Computed values

- Ge2Sn (P3m1), neutral Ge-on-Sn antisite (site 3 of 4), 36-atom cell: PBE average outward relaxation of the first-neighbor shell around the defect -0.144 angstrom, max. displacement of host atoms 0.155 angstrom
- WMoSe4 (P-6m2), neutral W-on-Mo antisite, 24-atom cell: PBE+D3(BJ) average outward relaxation of the first-neighbor shell around the defect 0.003 angstrom, max. displacement of host atoms 0.005 angstrom